Calculated properties

Within Boltzmann equation in r2SCAN+U, ZnNiO2 (P4/mmm) (temperature: 300) (remark: without scattering by spins) is found to have a mean lattice thermal conductivity in r2SCAN+U at 300 K of 19.8 W/(m K), a lattice thermal conductivity in its worst direction at 300 K by the Boltzmann equation in r2SCAN+U of 18.59 W/(m K) and a ratio of the best direction's lattice thermal conductivity to the worst's at 300 K by the Boltzmann equation in r2SCAN+U of 1.10.
Within Boltzmann equation in r2SCAN+U, HgNiO2 (R-3m) (temperature: 300) (remark: without scattering by spins) is found to have a mean lattice thermal conductivity in r2SCAN+U at 300 K of 21.4 W/(m K), a lattice thermal conductivity in its worst direction at 300 K by the Boltzmann equation in r2SCAN+U of 17.25 W/(m K) and a ratio of the best direction's lattice thermal conductivity to the worst's at 300 K by the Boltzmann equation in r2SCAN+U of 1.71.
Within Boltzmann equation in r2SCAN+U, Mg4NiO5 (P-3m1) (temperature: 300) (remark: without scattering by spins) is found to have a mean lattice thermal conductivity in r2SCAN+U at 300 K of 22.2 W/(m K).
Within Boltzmann equation in r2SCAN+U, Er3Ni2Sb3O14 (C2) (temperature: 300) (remark: without scattering by spins) is found to have a mean lattice thermal conductivity in r2SCAN+U at 300 K of 2.69 W/(m K), a lattice thermal conductivity in its worst direction at 300 K by the Boltzmann equation in r2SCAN+U of 2.36 W/(m K) and a ratio of the best direction's lattice thermal conductivity to the worst's at 300 K by the Boltzmann equation in r2SCAN+U of 1.30.
Cu2Ta3NbO11 (Cc) (temperature: 300) was studied in Boltzmann equation in r2SCAN+U, where its mean lattice thermal conductivity in r2SCAN+U at 300 K equals 1.58 W/(m K), its lattice thermal conductivity in its worst direction at 300 K by the Boltzmann equation in r2SCAN+U equals 1.34 W/(m K), its ratio of the best direction's lattice thermal conductivity to the worst's at 300 K by the Boltzmann equation in r2SCAN+U equals 1.52, its mean width of the phonons, as a share of their frequency, in r2SCAN+U at 300 K equals 5.2 % and its share of the lattice thermal conductivity that is tunnelling between modes at 300 K by the Boltzmann equation in r2SCAN+U equals 46.67 %.
CuPd4O5 (Cccm) (temperature: 300) was studied in Boltzmann equation in r2SCAN+U (remark: without scattering by electrons or spins; metallic, and in good metals electrons carry most of the heat; the lattice part leaves out scattering by electrons, so may be too high), where its mean lattice thermal conductivity in r2SCAN+U at 300 K equals 54.3 W/(m K), its lattice thermal conductivity in its worst direction at 300 K by the Boltzmann equation in r2SCAN+U equals 42.99 W/(m K) and its ratio of the best direction's lattice thermal conductivity to the worst's at 300 K by the Boltzmann equation in r2SCAN+U equals 1.41.
BiVWO6 (Pna21) (temperature: 300) was studied in Boltzmann equation in r2SCAN+U (remark: without scattering by spins), where its mean lattice thermal conductivity in r2SCAN+U at 300 K equals 2.02 W/(m K), its lattice thermal conductivity in its worst direction at 300 K by the Boltzmann equation in r2SCAN+U equals 1.47 W/(m K) and its ratio of the best direction's lattice thermal conductivity to the worst's at 300 K by the Boltzmann equation in r2SCAN+U equals 1.72.
TaVO4 (I41md) (temperature: 300) was studied in Boltzmann equation in r2SCAN+U (remark: without scattering by spins), where its mean lattice thermal conductivity in r2SCAN+U at 300 K equals 11.23 W/(m K), its lattice thermal conductivity in its worst direction at 300 K by the Boltzmann equation in r2SCAN+U equals 10.66 W/(m K) and its ratio of the best direction's lattice thermal conductivity to the worst's at 300 K by the Boltzmann equation in r2SCAN+U equals 1.08.
Within Boltzmann equation in r2SCAN+U, Pb8Cu2O9 (P1) (temperature: 300) is found to have a mean lattice thermal conductivity in r2SCAN+U at 300 K of 0.68 W/(m K), a lattice thermal conductivity in its worst direction at 300 K by the Boltzmann equation in r2SCAN+U of 0.32 W/(m K), a ratio of the best direction's lattice thermal conductivity to the worst's at 300 K by the Boltzmann equation in r2SCAN+U of 3.19, a mean width of the phonons, as a share of their frequency, at 300 K by the Boltzmann equation in r2SCAN+U of 6.67 % and a share of the lattice thermal conductivity that is tunnelling between modes at 300 K by the Boltzmann equation in r2SCAN+U of 40.97 %.
Gd3BiTi4O14 (P21) (temperature: 300) was studied in Boltzmann equation in r2SCAN+U (remark: without scattering by spins), where its mean lattice thermal conductivity in r2SCAN+U at 300 K equals 2.62 W/(m K), its lattice thermal conductivity in its worst direction at 300 K by the Boltzmann equation in r2SCAN+U equals 1.94 W/(m K) and its ratio of the best direction's lattice thermal conductivity to the worst's at 300 K by the Boltzmann equation in r2SCAN+U equals 1.63.
La2VO5 (Pnma) (temperature: 300) was studied in Boltzmann equation in r2SCAN+U (remark: without scattering by spins), where its mean lattice thermal conductivity in r2SCAN+U at 300 K equals 2.75 W/(m K), its lattice thermal conductivity in its worst direction at 300 K by the Boltzmann equation in r2SCAN+U equals 2.21 W/(m K) and its ratio of the best direction's lattice thermal conductivity to the worst's at 300 K by the Boltzmann equation in r2SCAN+U equals 1.56.
Within Boltzmann equation in r2SCAN+U, delafossite copper indium oxide (R-3m) (temperature: 300) is found to have a mean lattice thermal conductivity in r2SCAN+U at 300 K of 30.6 W/(m K), a lattice thermal conductivity in its worst direction at 300 K by the Boltzmann equation in r2SCAN+U of 26.80 W/(m K), a ratio of the best direction's lattice thermal conductivity to the worst's at 300 K by the Boltzmann equation in r2SCAN+U of 1.43, a mean width of the phonons, as a share of their frequency, at 300 K by the Boltzmann equation in r2SCAN+U of 1.10 % and a share of the lattice thermal conductivity that is tunnelling between modes at 300 K by the Boltzmann equation in r2SCAN+U of 0.35 %.